Calculated properties

At the DFT (PBEsol) level, AuLaCa2Te4 (space group P2/m, no. 10) shows a ΔEf of -1.2 eV atom⁻¹.
According to PET-OMat-S (machine-learned potential), Mg4Sb2N (space group I4/mmm, no. 139) has a ΔEf of -0.5 eV atom⁻¹.
According to DFT (LDA), SnIn2Au2 (space group P-3m1, no. 164) (remark: doubtful: it includes the strain energy of another functional's geometry) has a ΔEf of -0.1 eV atom⁻¹.
At the DFT (PBEsol) level, SnCu2Te3 (space group Cc, no. 9) (P1 order) shows a ΔEf of -0.1 eV atom⁻¹. When SnCu2Te3 (phase not stated) is measured, the formation enthalpy is -118.7 kJ/mol, or -0.205 eV/atom (298 K, EMF).
At the DFT (LDA) level, Co2BaSi (space group P63/mmc, no. 194) (remark: doubtful: it includes the strain energy of another functional's geometry) shows a ΔEf of -0.3 eV atom⁻¹.
According to MACE-MPA-0 (machine-learned potential), Sn2In4FeSc2 (space group I4/mmm, no. 139) has a ΔEf of -0.2 eV atom⁻¹.
At the DFT (PBEsol) level, AlZnTi (space group P63/mmc, no. 194) shows a ΔEf of -0.3 eV atom⁻¹.
At the hybrid DFT (HSE06) level, Nb2Co4Al3 (space group P-3m1) (remark: doubtful) shows a ΔEf of -0.5 eV atom⁻¹.
According to SCAN+rVV10, AlAsS4 (space group I-4, no. 82) has a ΔEf of -0.6 eV atom⁻¹.
According to DFT (PBEsol), GaIn2PtZr4 (space group I4mm, no. 107) has a ΔEf of -0.6 eV atom⁻¹.
At the SevenNet-0 (machine-learned potential) level, InPd6Gd2 (space group P-3m1, no. 164) shows a ΔEf of -0.7 eV atom⁻¹.
At the PET-OMat-S (machine-learned potential) level, Au3Pd4Nb (space group I4/mmm, no. 139) shows a ΔEf of -0.3 eV atom⁻¹.
At the PBE+U level, V2Ni2Au2O11 (space group C2/m, no. 12) shows a ΔEf of -1.3 eV atom⁻¹.
At the DFT (r2SCAN) level, VRbP2O8 (space group C2/m, no. 12) shows a ΔEf of -2.5 eV atom⁻¹.
At the DFT (PBEsol) level, W3As4 (space group I4/mmm, no. 139) shows a ΔEf of 0.1 eV atom⁻¹.
According to DFT (r2SCAN), Ba2Au4GaGe3 (space group P-4m2) has a ΔEf of -0.6 eV atom⁻¹.